Computed values

Task: estimate the r²SCAN result for the Nb-Fe-Ga compound NbFeGa (space group Cmcm).
Answer: formation energy from the elements -0.27 eV/atom

Q: What does r²SCAN give for chromium boride (Cr3B4) (space group Immm) (without spin polarization)?
A: The formation energy from the elements is -0.36 eV/atom.
Measurements on Cr3B4 (orthorhombic, Immm) find a formation enthalpy of -281.2 kJ/mol (298 K).

Task: estimate the r²SCAN result for Mg2VMoO6 (space group P21/c).
Answer: formation energy from the elements -2.54 eV/atom

Q: What does r²SCAN give for manganese thallium arsenide (MnTlAs) (space group P4/mmm)?
A: The formation energy from the elements is -0.27 eV/atom.

Q: What does GGA-PBE give for sulvanite-type NbCu3Te4?
A: The formation energy from the elements is -0.29 eV/atom.

Q: What does r²SCAN give for hafnium titanium niobium phosphide (HfTi2Nb4P) (space group Cmcm) (without spin polarization)?
A: The formation energy from the elements is -0.44 eV/atom.

Task: estimate the r²SCAN+rVV10 result for rubidium rhenium bromide (Rb2ReBr6) (space group P-3m1).
Answer: formation energy from the elements -1.19 eV/atom

Q: What does r²SCAN give for ZnNiC2N2 (space group P3m1)?
A: The formation energy from the elements is 0.37 eV/atom.

Q: What does r²SCAN give for Rb2C2O5 (space group P-1)?
A: The formation energy from the elements is -1.74 eV/atom.

Task: estimate the GGA-PBE result for the V-Cr-Al compound VCr6Al (space group P4/mmm).
Answer: formation energy from the elements -0.01 eV/atom

Q: What does r²SCAN+rVV10 give for Th3ON2Te3 (space group P-4m2)?
A: The formation energy from the elements is -2.11 eV/atom.

Task: estimate the GGA-PBE result for ErBi2O4I (space group P4/mmm).
Answer: formation energy from the elements -1.91 eV/atom

Q: What does r²SCAN+rVV10 give for B4O5S (space group P21/m)?
A: The formation energy from the elements is -2.13 eV/atom.

Task: estimate the r²SCAN result for nickel chromium fluoride (NiCrF6) (space group Fm-3m).
Answer: formation energy from the elements -2.54 eV/atom

Q: What does HSE give for sodium cadmium oxide (NaCdO) (space group P4/nmm)?
A: The formation energy from the elements is -0.80 eV/atom.

Q: What does r²SCAN give for Sc6OsTe2 (space group P-62m)?
A: The formation energy from the elements is -0.78 eV/atom.

Q: What does r²SCAN give for manganese iron silicide (MnFe4Si3) (space group Cmcm)?
A: The formation energy from the elements is -0.29 eV/atom.

Task: estimate the r²SCAN result for NiAs-type FeSb.
Answer: formation energy from the elements 0.09 eV/atom
Experimentally, it has a formation enthalpy of -10 kJ/mol.

Q: What does GGA-PBE give for barium manganese iron oxide (Ba4MnFe3O12) (space group Im-3)?
A: The formation energy from the elements is -1.97 eV/atom.

Task: estimate the r²SCAN result for K3Ag2O4 (space group Cmcm).
Answer: formation energy from the elements -0.92 eV/atom

Q: What does r²SCAN+rVV10 give for lithium copper nitride (Li2CuN) (space group P6/mmm)?
A: The formation energy from the elements is -0.34 eV/atom.

Task: estimate the r²SCAN result for calcium lead sulfide (CaPbS2) (space group P4/nmm).
Answer: formation energy from the elements -1.54 eV/atom

Task: estimate the r²SCAN result for Pt2AuCd3 (space group P4/mmm).
Answer: formation energy from the elements -0.33 eV/atom

Task: estimate the r²SCAN result for lithium chromium hydride (Li2CrH6) (space group P-62m).
Answer: formation energy from the elements -0.17 eV/atom

Q: What does r²SCAN+rVV10 give for magnesium tungsten nitride (MgWN2) (space group P63/mmc)?
A: The formation energy from the elements is -1.14 eV/atom.

Task: estimate the r²SCAN result for the Cs-Ba-Sn compound Cs2BaSn6 (space group P-3m1).
Answer: formation energy from the elements -0.40 eV/atom

Task: estimate the r²SCAN+U result for CuMnH2F6 (space group P21/c).
Answer: formation energy from the elements -2.07 eV/atom

Task: estimate the r²SCAN+rVV10 result for Tl2Cu3O4 (space group C2/m).
Answer: formation energy from the elements -0.69 eV/atom

Q: What does r²SCAN give for cobalt fluoride (CoF4) (space group Cmc21)?
A: The formation energy from the elements is -1.75 eV/atom.

Q: What does r²SCAN give for B2CS (space group Pna21)?
A: The formation energy from the elements is -0.22 eV/atom.

Q: What does r²SCAN+rVV10 give for silver scandium selenide (AgScSe2) (space group P-3m1)?
A: The formation energy from the elements is -1.28 eV/atom.

Q: What does r²SCAN+rVV10 give for zircon VGdO4?
A: The formation energy from the elements is -3.29 eV/atom.